Calculated properties

Q: What does r2SCAN+rVV10 give for monoclinic Ba6AuP2 (C2/m)?
A: The exfoliation energy is 35.1 meV/Å², the exfoliation energy is 222 meV/atom, the layer states at Fermi level is 0.64 per eV per atom, the layer work function is 2.81 eV and the layer net moment is 0.63 μB per formula unit.

Q: What does r2SCAN+rVV10 give for monoclinic Tm(OH)2Cl (P21/m) (remark: 4f levels left out)?
A: The exfoliation energy is 50.4 meV/Å², the exfoliation energy is 90 meV/atom, the layer ionisation energy is 7.59 eV, the layer electron affinity is 2.60 eV and the layer thickness between outermost nuclei is 5.27 Å.

Task: estimate the r2SCAN+rVV10 result for GeAs3 (R-3m).
Answer: exfoliation energy 53.2 meV/Å², exfoliation energy 321 meV/atom, layer states at Fermi level 0.58 per eV per atom, layer work function 4.84 eV and layer thickness between outermost nuclei 1.42 Å

Q: What does r2SCAN+rVV10 give for triclinic Ag(AsF6)2 (P-1)?
A: The exfoliation energy is 14.4 meV/Å², the exfoliation energy is 23 meV/atom, the layer ionisation energy is 10.42 eV, the layer electron affinity is 9.26 eV and the layer net moment is 1 μB per formula unit.